Task: estimate the HSE06 on r²SCAN geometries result for an O atom (neighbours Zn at 1.96 Å (which has 4 O), Zn at 1.97 Å (4 O), In at 2.06 Å (4 O); 2.31 Å from the defect) at interstitial H (charge -1; as H on metal; nearest metals In at 1.8 Å, Zn at 2.0 Å, In at 2.2 Å, In at 2.7 Å and Zn at 2.8 Å) in amorphous InGaZnO₄ (remark: such values missed their lab check; a learned potential made the glass; usually not the lowest form at this charge).
Answer: ¹⁷O quadrupolar coupling constant C_Q -5.00 MHz and η (EFG) 0.51